{"compound": "HgAsP", "space_group": "C2", "method": "r2SCAN+rVV10", "mean on-site force constant Φ_ii of Hg [N/m]": 50, "mean on-site force constant Φ_ii of As [N/m]": 118, "mean on-site force constant Φ_ii of P [N/m]": 146}